trigonal Sc2Ge2Te5 (#164) by rVV10 => lowest zone-center optical phonon frequency (negative if imaginary) -28.80 cm^-1
wurtzite indium(III) nitride, +3% biaxial strain in the (0001) plane by DFT-r2SCAN => lowest zone-center optical phonon frequency (negative if imaginary) 93.19 cm^-1
famatinite-type Ga0.75Al0.25As, +0.5% biaxial strain in the (100) plane by DFT-r2SCAN => lowest zone-center optical phonon frequency (negative if imaginary) 84.62 cm^-1
MnP-type iridium monosilicide (#62), +2.25% shear strain between [100] and [010] by MACE-MPA-0 (machine-learned potential) => lowest zone-center optical phonon frequency (negative if imaginary) 60.19 cm^-1
trigonal CuAl5 (#164), -1.5% uniaxial strain along [0001] by DFT-r2SCAN => lowest zone-center optical phonon frequency (negative if imaginary) 29.09 cm^-1
trigonal ordered In0.5Ga0.5N (#156), -0.5% uniaxial strain along [11-20] by MACE-MPA-0 (machine-learned potential) => lowest zone-center optical phonon frequency (negative if imaginary) 100.7 cm^-1
Ti (P6/mmm), at 8 GPa by DFT-PBE => lowest zone-center optical phonon frequency (negative if imaginary) 141.4 cm^-1
tetragonal Ba2NiVO6 (#123) by CHGNet 0.3.0 (machine-learned potential) => lowest zone-center optical phonon frequency (negative if imaginary) -264.6 cm^-1